DFT results

monoclinic hafnia, Zr–N complex (Zr_Hf–Nᵢ), charge 0, spin 1/2, about C1 symmetry, nucleus: O with 1 N at 1.38 Å, 2 Hf at 2.16 to 2.22 Å and 1 Zr at 2.32 Å, 1.38 Å from the atom with the most spin by DFT-HSE06 (remark: this charge is never the stable one) => isotropic ¹⁷O HFCC -21.0 MHz, anisotropic ¹⁷O hyperfine coupling constant b (A∥ = a + 2b) -36.9 MHz, ¹⁷O quadrupolar coupling constant CQ -9.62 MHz, asymmetry parameter of the electric-field-gradient (EFG) tensor 0.29, N↑ − N↓ in the atom's Voronoi cell 0.195 electrons, site-projected net spin of s character (PAW sphere) 0.003 electrons